Calculated properties

Compound & Space group & Theory & Result \\
\hline
titanium(I) fluoride & P3m1 & r2SCAN+U+rVV10 & mean Bader atomic volume of titanium 14.0 Å³; mean Bader atomic volume of fluorine 13.2 Å³ \\
Pd2SbTe3 & P-3m1 & r2SCAN meta-GGA & imaginary part of the interband dielectric function at 3 eV 7.7; imaginary part of the interband dielectric function at 5 eV 3.5 \\
C$_{6}$H$_{12}$N$_{2}$O$_{7}$Te & P$\bar{1}$ & r2SCAN+rVV10 & CBM effective mass 1.90 m₀ \\
Au$_{3}$Zn$_{5}$Zr$_{2}$ & Cmc2$_{1}$ & r2SCAN meta-GGA & electronic DOS at the Fermi energy 0.41 per eV per atom \\
Ag$_{3}$Bi$_{3}$Se$_{8}$Ti & R$\bar{3}$m & r2SCAN+rVV10 shifted to the HSE06 gap & calculated excess of the optical onset over the energy gap 0.10 eV; direct optical absorption onset E$_{onset}$ at 10 μm⁻¹ 1.17 eV; 589 nm absorption coefficient due to k-conserving transitions 23 per μm; theoretical maximum power conversion efficiency of a 0.5 μm thick solar cell from direct absorption 27.5 % \\
Ag5ZnGa4 & C2/m & r2SCAN meta-GGA & colour parameter L* 90; CIELAB red-green coordinate a* -1; b* (CIELAB color) 1; colour coordinate C* (CIELAB) 1 \\
Ti5CrRu4 & P4/mmm & r2SCAN meta-GGA & imaginary part of the interband dielectric function at 0.5 eV 41; imaginary part of the interband dielectric function at 0.75 eV 25; imaginary part of the interband dielectric function at 1 eV 18; imaginary part of the interband dielectric function at 1.25 eV 18; imaginary part of the interband dielectric function at 1.5 eV 20; imaginary part of the interband dielectric function at 2 eV 36 \\
B$_{3}$Ir$_{7}$Sn$_{4}$ & P6$_{3}$/m & r2SCAN meta-GGA & first-neighbor distance r(Ir–B) 2.14 Å; first-neighbor distance r(Ir–Sn) 2.70 Å \\
CaGaRh$_{2}$Si & I4mm & r2SCAN meta-GGA & width of the hyperbolic region 0.00 eV; average interband ε₂ between 800 and 2500 nm 20 \\
Nb$_{6}$Si$_{5}$ & Ibam & r2SCAN meta-GGA & volume per atom 15.7 Å³/atom \\
C$_{6}$H$_{15}$Cl$_{2}$N & P$\bar{1}$ & r2SCAN+rVV10 & valence-band separation E$_{v1}$ − E$_{v2}$ 0.01 eV \\
IrZn$_{16}$Zr$_{2}$ & R3m & r2SCAN meta-GGA & mean Bader atomic volume of zirconium 16.5 Å³; mean Bader atomic volume of iridium 20.7 Å³; mean Bader atomic volume of zinc 14.1 Å³ \\